{"formula": "free-standing (100) film of 6 cation layers cut from body-centred tetragonal (P42/mnm) GaN", "case": "2 H2O adsorbed per side per 35 Å², (2×1) surface unit cell, indices of the 5.5 × 5.5 × 3.2 Å bulk cell", "xc": "r2SCAN+rVV10", "remark": "not checked against measurements", "surface stress along the 6.38 Å cell edge (tensile positive) [N/m]": 1.39, "tension-positive surface stress at right angles to the cell's 6.38 Å side [N/m]": 1.68, "magnitude of the shear component of the surface stress along the 6.38 Å axis [N/m]": 0.00}